1. α-cristobalite SiO₂(101) surface with 4.9 single silanol groups per nm², band of the Hf-O stretch of OH bonded to Hf (mixed with the bend of OH bonded to Hf; the 2nd highest in wavenumber of 3 such; one mode per cell) at the reacting site before the step Hf-O-H* + SiH(NMe2)3 → Hf-O-SiH(NMe2)2* + HNMe2 (earlier: HfCl4 binds at O-H and loses Cl as HCl, then H2O replaces the grafted group's Cl with OH, releasing HCl (three times)), 1.6 nm² cell: rev-vdW-DF2 (remark: not checked against measurements; less sure, as it couples to atoms that were held) I_IR per cell (E ⊥ surface) 1.1 km/mol
2. Si(100)-(2×1)-H phase with all dimers doubly occupied as H–Si–Si–H, band of the C-C stretch of CH3 bonded to C (mixed with the rock of CH3 bonded to C; skeletal bend at C bonded to three C and N; the highest in wavenumber of 3 such; 4 modes per cell) at the reacting site after the step Si-H* + Mo(NtBu)2(NMe2)2 → Si-Mo(NtBu)2(NMe2)* + HNMe2, 1.2 nm² cell: r2SCAN+rVV10 (remark: not checked against measurements; the product may have lower forms) I_IR per cell (E ⊥ surface) 10 km/mol
3. (0001)-oriented β-Si₃N₄ with 6.0 NH₂ and 6.0 NH surface species per nm², band of the C-H stretch of CH3 bonded to N (one mode per cell) at the reacting site before the step N-Hf(NH2)(NEtMe)2* + NH3 → N-Hf(NH2)2(NEtMe)* + HNEtMe (earlier: Hf(NEtMe)4 binds at N-H and loses NEtMe as HNEtMe, then NH3 replaces the grafted group's NEtMe with NH2, releasing HNEtMe), 1.5 nm² cell: PBEsol (remark: not checked against measurements) I_IR per cell (E ⊥ surface) 1.5 km/mol